First-principles data

We ran PBEsol on AuBaSn [P$\bar{6}$m2] (remark: doubtful: it relaxed to a cell whose proportions differ from the given one's by over 8%) and found that its lowest zone-centre optic mode frequency (negative when imaginary) is 72.79 cm-1.